DFT results

crystal  case  functional  remark  per-cell infrared absorption intensity summed over x and y in the surface plane [km/mol]
hydroxylated (101) face of α-cristobalite SiO2 with 4.9 OH nm⁻² present as single silanols  band of the torsion of OH bonded to Si (one mode per cell) at the reacting site before the step Hf-O-H* + SiH(NMe2)3 → Hf-O-SiH(NMe2)2* + HNMe2 (earlier: HfCl4 binds at O-H and loses Cl as HCl, then H2O replaces the grafted group's Cl with OH, releasing HCl (three times)), 1.6 nm² cell  PBEsol  not checked against measurements; rough, from few k-points  77